r²SCAN ΔSCF on r²SCAN+rVV10 geometries gives a surface Ta atom (bonded to 10 Ta, and to Cl of the adsorbate; level with the adsorbate-free surface's top heavy atom) beside reacted ClF3 (split into Cl (on Ta) and 3 × F (on Ta)) on uncovered (110) face of tantalum (coverage 0.81 × 10¹⁴ cm⁻²) (remark: its lab check passed, but had no case like this; other products may be lower) an EB(Ta 4f7/2) (EF = 0, calibrated to one experimental line) of 22.10 eV, a ΔEB(Ta 4f7/2) relative to the substrate line of 0.53 eV, an initial-state term of ΔEB(Ta 4f7/2) relative to the substrate line of 0.62 eV and a Ta 4f7/2 XPS shift due to final-state effects, measured from the substrate's own peak of -0.09 eV. PBEsol ΔSCF on r²SCAN+rVV10 geometries gives a surface Ta atom (bonded to 5 N, and to C of the adsorbate; 0.6 Å below the adsorbate-free surface's top heavy atom; one of 3 alike) beside intact adsorbed hexafluorobutadiene on adsorbate-free cubic-phase TaN(100) with structural distortion (coverage 0.65 × 10¹⁴ cm⁻²) (remark: its lab check passed, but had no case like this; the thin slab distorts; the surface is metastable, as it has a lower form; the slab is probably too thin, so it may be 0.4 eV off; its calibration, in a metal, may not carry over; at best metastable, as a reacted form is lower) an EB(Ta 4f7/2) (EF = 0, calibrated to one experimental line) of 23.55 eV. HSE06 ΔSCF on r²SCAN+rVV10 geometries predicts that a Ta atom (bonded to 5 N, and to O of the surface) of intact adsorbed Ta(NMe2)5 on dried amorphous SiO2, with strained, exposed Si and 1.4 free OH per nm² (coverage 0.69 per nm²) (remark: its lab check passed, but had no case like this; one small patch, and a learned potential made the glass; the surface is metastable, as it has a lower form; its calibration, in a metal, may not carry over; at best metastable, as a reacted form is lower; less sure for a transition metal in a compound) has a Ta 4f7/2 BE (vs. E_vac of the adsorbate-free surface, one-point calibration to experiment) of 31.37 eV. r²SCAN ΔSCF on r²SCAN+rVV10 geometries predicts that a Ta atom (in C8H24N4Ta; bonded to 4 N, and to 2 O of the surface) of the adsorbed product of the step O-H* + Ta(NMe2)5 → O-Ta(NMe2)4* + HNMe2 on hydroxyl-terminated hexagonal La₂O₃(0001) with a surface OH density of 10.0 nm⁻² (coverage 0.83 × 10¹⁴ cm⁻²) (remark: its lab check passed, but had no case like this; one of several forms of this termination; the surface is metastable, as it has a lower form; its calibration, in a metal, may not carry over; the product may have lower forms; a little less sure, as it converged slowly; less sure for a transition metal in a compound) has a Ta 4f7/2 BE (vs. E_vac of the adsorbate-free surface, one-point calibration to experiment) of 28.38 eV. PBEsol ΔSCF on r²SCAN+rVV10 geometries predicts that a Ta atom (in Cl4Ta; bonded to 4 Cl, and to 2 N of the surface) of reacted TaCl5 (split into Cl4Ta (on Al and N) and Cl (on Al)) on bare AlN(10-10) surface (coverage 1.08 × 10¹⁴ cm⁻²) (remark: its lab check passed, but had no case like this; its calibration, in a metal, may not carry over; other products may be lower; less sure for a transition metal in a compound) has a Ta 4f7/2 BE (vs. E_vac of the adsorbate-free surface, one-point calibration to experiment) of 30.34 eV.